Simulation summary

| Crystal | Space group | Theory | Energy relative to competing phases [meV per atom] |
|---|---|---|---|
| GaV2O6 | Cm | r²SCAN+U | 74 |